Computed values

Within DD-RSH-CAM, the point defect Ba$_{Al}$ in Al$_2$MgO$_4$ spinel in Fd$\bar{3}$m, #227 is found to have a distance from the Ba atom to its nearest neighbour, O (charge +2) of 2.30 Å, a displacement of the Ba atom from the lattice site (charge +2) of 0.20 Å, a distance from the Ba atom to its nearest neighbour, O (charge +1) of 2.30 Å, a displacement of the Ba atom from the lattice site (charge +1) of 0.20 Å, a distance from the Ba atom to its nearest neighbour, O (charge 0) of 2.30 Å and a displacement of the Ba atom from the lattice site (charge 0) of 0.19 Å.
The point defect Ba$_{Ge}$ in rutile GeO$_2$ was studied in hybrid DFT (HSE06), where its distance from the Ba atom to its nearest neighbour, O (charge +1) equals 2.13 Å, its displacement of the Ba atom from the lattice site (charge +1) equals 0.45 Å, its distance from the Ba atom to its nearest neighbour, O (charge 0) equals 1.97 Å, its displacement of the Ba atom from the lattice site (charge 0) equals 0.64 Å, its distance from the Ba atom to its nearest neighbour, O (charge -1) equals 2.14 Å and its displacement of the Ba atom from the lattice site (charge -1) equals 0.55 Å.